- PtMnSrO6 (space group P312): DFT-r2SCAN net magnetic moment 0.00 μB per atom
- CuPd2Ni (space group Fm-3m): DFT-r2SCAN net magnetic moment 0.35 μB per atom
- Ni7Yb2 (space group R-3m): DFT-r2SCAN net magnetic moment 0.36 μB per atom
- SnCo2LaN (space group Cmcm): DFT-r2SCAN net magnetic moment 0.00 μB per atom
- AlPt6Cr (space group P4/mmm): DFT-r2SCAN net magnetic moment 0.38 μB per atom
- IrRb2Cl6 (space group Fm-3m): r²SCAN+rVV10 net magnetic moment 0.11 μB per atom
- Fe11CrLa (space group Imm2): DFT-r2SCAN net magnetic moment 1.90 μB per atom
- Sr2CrSnO6 (space group P4/mmm): r²SCAN+U net magnetic moment 0.00 μB per atom
- AlFeLi2O4 (space group Pc): r²SCAN+U net magnetic moment 0.00 μB per atom
- FeBiO4 (space group I41/a): r²SCAN+U net magnetic moment 0.00 μB per atom
- Ga2CoY5 (space group Pbam): DFT-r2SCAN net magnetic moment 0.00 μB per atom
- PuKCs2Br5 (space group Cmc21): r²SCAN+U net magnetic moment 0.67 μB per atom
- PaGaKCl6 (space group P-31c): r²SCAN+rVV10 net magnetic moment 0.11 μB per atom
- Ir5Ce2B2 (space group R-3m): DFT-r2SCAN net magnetic moment 0.10 μB per atom
- Sc7CBr12 (space group R3): r²SCAN+rVV10 net magnetic moment 0.00 μB per atom
- Zr2MnLaN4 (space group Cmcm): DFT-r2SCAN net magnetic moment 0.00 μB per atom
- Sc5In (space group Cm): DFT-r2SCAN net magnetic moment 0.00 μB per atom
- PtRu2Y5 (space group I4/mcm): DFT-r2SCAN net magnetic moment 0.07 μB per atom
- CuCeBaSe3 (space group Cmcm): r²SCAN+rVV10 net magnetic moment 0.00 μB per atom
- Ga8Co2Mn (space group Cmmm): DFT-r2SCAN net magnetic moment 0.00 μB per atom
- Gd(SH)3 (space group P63/m): DFT-r2SCAN net magnetic moment 1.00 μB per atom
- Rb2O4Cl (space group P42/mnm): r²SCAN+rVV10 net magnetic moment 0.43 μB per atom
- Fe2Mg3Y2 (space group Cmmm): DFT-r2SCAN net magnetic moment 0.00 μB per atom
- Y2AuGa3 (space group Cm): DFT-r2SCAN net magnetic moment 0.07 μB per atom
- Mn3OF8 (space group Cc): r²SCAN+U net magnetic moment 0.92 μB per atom
- AlCo2Si (space group Fm-3m): DFT-r2SCAN net magnetic moment 0.31 μB per atom
- Ba2NiUO6 (space group Fm-3m): r²SCAN+U net magnetic moment 0.20 μB per atom
- Fe2IrSi (space group F-43m): DFT-r2SCAN net magnetic moment 1.28 μB per atom
- CrZrSi (space group Pnma): DFT-r2SCAN net magnetic moment 0.00 μB per atom
- RhFe4Hf (space group F-43m): DFT-r2SCAN net magnetic moment 1.76 μB per atom
- Am2CeP3 (space group Immm): r²SCAN+rVV10 net magnetic moment 2.17 μB per atom
- NiTeO4 (space group Imma): r²SCAN+U net magnetic moment 0.00 μB per atom